Simulation summary

Q: What does LAK on r²SCAN geometries give for an O atom (bonded to 2 In and 1 Ga; 3.11 Å from the defect) at an O vacancy (charge +2; the missing O was bonded to 2 In and 2 Ga; nearest metals Ga at 2.1 Å, In at 2.3 Å, Ga at 2.4 Å, In at 2.7 Å and Ga at 3.3 Å) in amorphous In-Ga-Zn oxide (In:Ga:Zn = 2:3:1) (remark: such values missed their lab check; a learned potential made the glass)?
A: The C_Q (e²qQ/h) of ¹⁷O is -4.32 MHz.

Task: estimate the r²SCAN with semicore states result for an O atom (bonded to 1 In and 3 Zn at 1.94 to 2.24 Å) (the higher in coupling of 2 such) in In-Zn-O in the amorphous phase (In:Zn at. ratio 1:5) (defect-free, melt-quenched sample 5) (remark: such values missed their lab check; a learned potential made the glass).
Answer: C_Q (e²qQ/h) of ¹⁷O -1.68 MHz

Task: estimate the HSE06 result for interstitial H near the interface of Si3N4 on Si(111) (3.1 Å into the amorphous Si3N4 from interface 2, bonded to 2 Si at charge +1, bonded to 1 Si at charge -1) (remark: one site in one model; includes a wider rearrangement of the stack; the H stays a proton, with its electrons on the stack's own atoms; not converged with the cell's size; its depth differs with its charge; this method missed its lab check).
Answer: U_eff = E(q+1) + E(q−1) − 2E(q) at q = 0 -0.78 eV

Q: What does r²SCAN give for a germanium substitutional on zirconium (Ge_Zr) in zircon (ZrSiO4)?
A: The nearest-neighbor Ge-O distance (charge state +2) is 1.87 angstrom, the off-center displacement of Ge (charge state +2) is 0.47 angstrom, the nearest-neighbor Ge-O distance (charge state +1) is 1.90 angstrom, the off-center displacement of Ge (charge state +1) is 0.26 angstrom, the nearest-neighbor Ge-O distance (charge state 0) is 1.94 angstrom and the off-center displacement of Ge (charge state 0) is 0.26 angstrom.

Task: estimate the rev-vdW-DF2 result for the reaction TaF5* → TaF4* + F* on Al-terminated Al3Ta(110) precovered with 3.6 CH3CH(CH2)CH3 per nm² (1.4 nm² cell) (remark: this method missed its lab check on clean surfaces' barriers; the layer rearranges into a higher form than its reference, and a lower one may exist).
Answer: coverage-induced shift of the transition-state energy from its clean-surface value, both relative to the gas phase 1.03 eV

Q: What does r²SCAN+rVV10 give for anatase TiO2(101) fluorinated to 5.2 terminal and 5.2 bridging F per nm², following replacement of 0.9 O per nm² with 2 F apiece (1.16 nm² surface cell) (remark: a rebuilt layer, which a real surface needn't reach)?
A: The ⟨q_Bader⟩ before modification, lifted surface Ti bonded to 1 added F is 2.42 e, the average Bader charge after modification on lifted surface Ti bonded to 1 added F is 2.47 e, the mean length of the intact back bonds to F before the modification (lifted surface Ti bonded to 1 F of the added atoms) is 1.992 Å and the mean length of the intact back bonds to F after the modification (lifted surface Ti bonded to 1 F of the added atoms) is 2.079 Å.

Q: What does r²SCAN+rVV10 give for the etch step COF2(g) → COF (on 1 La and 1 O) + F (on 3 La), with the surface's La-O formed (COF2 breaking its C-F bond) on clean La2O3(0001) (hexagonal polymorph) (1.20 nm² surface cell) (remark: charges from the smooth valence density)?
A: The total Bader charge of the gas-derived atoms in the adsorbed product state is -0.32 e.

Task: estimate the PBEsol on HSE06 geometries result for the nitrogen–vacancy complex (N_O–V_In) in indium gallium zinc oxide (P2/m, #10) (Ga and Zn ordered in rows, charge -1, spin 1/2, on the In site with 6 O at a mean 2.19 Å and the O site with 1 Ga and 3 In at a mean 2.15 Å, about C1 symmetry, nucleus: Ga with 4 O at 1.83 to 2.09 Å and 1 N at 2.00 Å, 2.0 Å from the atom with the most spin) (remark: this charge is never the stable one; the isotropic part lacks core polarization).
Answer: ⁶⁹Ga isotropic hyperfine coupling -63.2 MHz and dipolar hyperfine coupling T(⁶⁹Ga) (A∥ = A_iso + 2T) 2.69 MHz

Q: What does r²SCAN+rVV10 give for the band of the O-H stretch of weakly hydrogen-bonded OH bonded to two Al (the higher in wavenumber of 2 such; one mode per cell) at the reacting site before the step O-SiMe3* + ZnEt2 → O-ZnEt* + SiMe3Et (earlier: SiMe3(NMe2) binds at O-H and loses NMe2 as HNMe2) on hydroxylated α-Al2O3(0001) with a bridging OH density of 15.3 nm⁻² (cell area 1.4 nm²) (remark: not checked against measurements)?
A: The I_IR per cell (E ⊥ surface) is 57 km/mol.

Task: estimate the HSE06 on r²SCAN geometries result for a Ga atom (bonded to 4 O; 3.40 Å from the defect) at interstitial H (charge +1; as a hydroxyl; nearest metals Ga at 2.5 Å, Ga at 2.5 Å, Ga at 2.8 Å, Ga at 2.9 Å and Ga at 3.2 Å) in amorphous Ga2O3 (remark: such values missed their lab check; a learned potential made the glass; includes a lasting rearrangement of the glass).
Answer: C_Q (e²qQ/h) of ⁷¹Ga -17.9 MHz

Q: What does r²SCAN+rVV10 give for a 3-atom Cu cluster on bare InP(110) (lowest form found, unreacted with the surface) (remark: this method missed its lab check; an atom lies within the surface; may include a change of the surface itself; includes the cost of raising sunken adatoms to the surface; includes a change of depth between the clusters; the intact adatom is only metastable; rests on an intact structure that is metastable against reacting with the surface; the flat form isn't level)?
A: The reaction energy for cluster(N) → cluster(N−1) + isolated adatom, all adsorbed is 0.34 eV.

Task: estimate the CCSD(T)//ωB97X-D3(BJ) result for the gas-phase dissociative electron attachment e⁻ + YCl2(NMe2) → YCl(NMe2) + Cl⁻ (remark: not checked against measurements).
Answer: 0 K thermochemical threshold energy 1.87 eV